DFT results

At the HSE06 level, an Ir substitutional on Ge in Cu₂GeTe₃ (space group Cm, monoclinic) (substitution level 1/5) (remark: doubtful: it includes the strain energy of another functional's geometry) shows a substitutional energy of 1.02 eV.
At the optPBE-vdW level, a Ti substitutional on Hf (site 2 of 2) in BaHf₃N₄ (space group P6₃/mmc, hexagonal) (substitution level 1/18) (remark: doubtful: it includes the strain energy of another functional's geometry) shows a substitutional energy of 0.67 eV.
At the HSE06 level, a substitutional Te dopant in lonsdaleite Si (substitution level 1/72) (remark: doubtful: it includes the strain energy of another functional's geometry) shows a substitutional energy of 2.08 eV.
According to r2SCAN, a Si substitutional on Mg in Mg₂VO₄ (space group Fd3̄m, cubic) (substitution level 1/8) has a substitutional energy of 1.02 eV.
At the PBEsol level, a Sn substitutional on Sb in Ca₄InSb (space group P4/mmm, tetragonal) (substitution level 1/4) shows a substitutional energy of 0.91 eV.
According to r2SCAN, As substituting for Ge (7-fold site) in Pt3Ge2 (space group Cmcm) (1 in 12) has a substitutional energy of 0.51 eV.
At the TM level, a Zn substitutional on Zr in Zr₃O (space group P6₃22, hexagonal) (substitution level 1/18) (remark: doubtful: it includes the strain energy of another functional's geometry) shows a substitutional energy of 1.15 eV.
At the PBEsol level, a Zn substitutional on Ni in L12 Ni₃Al (substitution level 1/24) shows a substitutional energy of -0.11 eV.
According to PBEsol, an Al substitutional on Hg in AgHg₂TlS₄ (space group I4̄2m, tetragonal) (substitution level 1/8) has a substitutional energy of -1.79 eV.
According to PET-OMat-S (machine-learned potential), a Cu substitutional on Mg in Mg₂Pt₃Si (space group R3̄m, rhombohedral) (substitution level 1/8) has a substitutional energy of 1.52 eV.
At the rev-vdW-DF2 level, a Ge substitutional on Sn in Ca₂Pt₂Sn (space group C2/m, monoclinic) (substitution level 1/6) (remark: doubtful: it includes the strain energy of another functional's geometry) shows a substitutional energy of -0.17 eV.
At the HSE06 level, Mo substituting for S in GaS (space group R-3m) (1 in 14) (remark: doubtful: it includes the strain energy of another functional's geometry) shows a substitutional energy of 5.61 eV.
According to PBEsol, a Ba substitutional on Sr in SrCu₂B₂O₆ (space group I4/mcm, tetragonal) (substitution level 1/4) (remark: not the ground state) has a substitutional energy of 0.12 eV.
At the TM level, a P substitutional on Ge (site 3 of 6) in Sn₂SiGe₃ (space group P1, triclinic) (substitution level 1/12) (remark: doubtful: it includes the strain energy of another functional's geometry) shows a substitutional energy of 0.22 eV.
At the MS1 level, Se substituting for S in CuIn2AsS2 (space group I-4m2) (1 in 10) (remark: doubtful: it includes the strain energy of another functional's geometry) shows a substitutional energy of 0.05 eV.
According to r2SCAN+D4, P substituting for Te (site 1 of 2) in Cd4HgS3Te2 (space group Cm) (1 in 6) has a substitutional energy of 1.28 eV.